DFT results

amorphous SiO2 with 4.1 OH per nm², carrying the product of O-H* + RuCp2 → O-Ru(C5H5)* + CpH, reaction Ru(C5H5)* + H2 → RuH* + CpH, 1.45 nm² cell, gas at 10 Pa by transition-state theory on optB88-vdW//r2SCAN+rVV10 (remark: not checked against measurements; one patch of a glass that a learned potential made; the precursor's own reaction is doubtful; the slab has a lower form) -> E_A (Arrhenius) for volatile product desorption at 250 °C 3.90 eV, log10 of the first-order rate constant for desorption of the gaseous product in s⁻¹ at 250 °C -18.9
amorphous Al₂O₃ with 7.2 OH/nm², reaction O-H* + AlMe2(OiPr) → O-AlMe2* + iPrOH (AlMe2(OiPr) = isopropoxodimethylaluminium) at a full inhibitor layer of (dimethylamino)trimethylsilane (bound by SiMe3(NMe2) + H* → SiC3H9* + C2H7N; 2.7 per nm²), less one molecule per cell,, 1.11 nm² cell, gas at 10 Pa by transition-state theory on optB88-vdW//r2SCAN+rVV10 (remark: not checked against measurements; one patch of a glass that a learned potential made; the slab has a lower form; with estimated vibrations) -> E_A (Arrhenius) for volatile product desorption at 250 °C 0.80 eV, log10 of the first-order rate constant for desorption of the gaseous product in s⁻¹ at 250 °C 10.4, decadic logarithm of the reaction probability per incident molecule at 250 °C 0.0
amorphous Si3N4 with 4.3 NH2 and 4.3 NH per nm², reaction AlH3(NMe3) → AlH3* + NMe3 (AlH3(NMe3) = trihydrido(trimethylamine)aluminium), 1.16 nm² cell, gas at 10 Pa by transition-state theory on optB88-vdW//r2SCAN+rVV10 (remark: not checked against measurements; its edge-sharing tetrahedra may be unusually reactive; one patch of a glass that a learned potential made; the slab has a lower form) -> E_A (Arrhenius) for volatile product desorption at 250 °C 0.56 eV, log10 of the first-order rate constant for desorption of the gaseous product in s⁻¹ at 250 °C 10.4
amorphous HfO₂ with 6.7 OH/nm², reaction O-H* + RuCp2 → O-Ru(C5H5)* + CpH (RuCp2 = bis(cyclopentadienyl)ruthenium), 1.19 nm² cell, gas at 10 Pa by transition-state theory on rev-vdW-DF2//r2SCAN+rVV10 (remark: not checked against measurements; one patch of a glass that a learned potential made) -> E_A (Arrhenius) for volatile product desorption at 250 °C 1.07 eV, log10 of the first-order rate constant for desorption of the gaseous product in s⁻¹ at 250 °C 7.7